DFT results

| Formula | Case | Theory | Remark | Ge 2p ΔBE due to the defect (initial state, single atom, r = 0.0 Å from the defect centre) [eV] | Mean defect-induced chemical shift of the germanium 2p binding energy (initial state, 3 atoms at 2.4 Å from the defect centre) [eV] | O 1s ΔBE due to the defect (initial state, single atom, r = 3.4 Å from the defect centre) [eV] | O 1s ΔBE due to the defect (initial state, single atom, r = 3.6 Å from the defect centre) [eV] | Mean defect-induced chemical shift of the germanium 2p binding energy (initial state, 2 atoms at 3.9 Å from the defect centre) [eV] | Mean defect-induced chemical shift of the germanium 2p binding energy (initial state, 4 atoms at 4.0 Å from the defect centre) [eV] |
|---|---|---|---|---|---|---|---|---|---|
| (111)Ge/GeO2 structure | Ge dangling bond (backed by three Ge) (charge 0; spin moment 1 μB; 1.0 Å into the Ge from the interface; nearest its centre are Ge at 0.0 Å, Ge at 2.4 Å and Ge at 2.4 Å) in a stack | PBEsol on HSE06 geometries | atoms' shifts narrowly missed their lab check; one small model of the interface | 0.05 | 0.00 | 0.06 | 0.01 | 0.00 | 0.00 |